{"compound": "Ga2O2NCl5", "space_group": "P-1", "method": "r²SCAN+rVV10", "magnetic moment [μB/atom]": 0.0}
{"compound": "Be1 Se1 Te1 Zn1", "space_group": "R3m, No. 160", "system": "temperature: 300", "method": "r²SCAN+rVV10", "lattice thermal conductivity along c at 300 K by the Boltzmann equation in r2SCAN [W/(m K)]": 19.15, "rise in the lattice thermal conductivity in r2SCAN with dispersion forces at 300 K with one isotope of each element [%]": 9.5}
{"compound": "OsGe2", "space_group": "C2/m", "method": "r²SCAN, intrinsic part, bands filled at 300 K", "spin Hall conductivity in r2SCAN [ħ/e S/cm]": 11, "spin Hall conductivity in r2SCAN with the spin along its own flow [ħ/e S/cm]": 22}
{"compound": "I1 In1 S4 Sb2", "space_group": "C2/m, No. 12", "method": "r²SCAN+rVV10", "shear modulus [GPa]": 21, "Young's modulus [GPa]": 51}
{"compound": "Ba3 Bi1 O1", "space_group": "Pm-3m, No. 221", "method": "r²SCAN+rVV10", "calculated band gap [eV]": 0.0}
{"compound": "MgNiO2", "space_group": "P4/mmm", "method": "r²SCAN+U, at 300 K with vibrations", "volume at 300 K with vibrations by r2SCAN+U [Å³ per atom]": 9.31}
{"compound": "Ti1 Zr1", "space_group": "P-6m2, No. 187", "method": "r2SCAN", "spin polarisation of the current, negative for the minority spin [%]": 0.00, "lowest plasma frequency of any direction [eV]": 3.60, "highest plasma frequency of any direction [eV]": 3.85, "resistivity times mean free path [10⁻¹⁶ Ω m²]": 13.8, "resistivity times mean free path, along the best axis [10⁻¹⁶ Ω m²]": 13.3, "resistivity times mean free path, along the worst axis [10⁻¹⁶ Ω m²]": 14.0}
{"compound": "Br4 Cs1 Mo1", "space_group": "R3m, No. 160", "method": "HSE06", "calculated least direct gap [eV]": 2.88}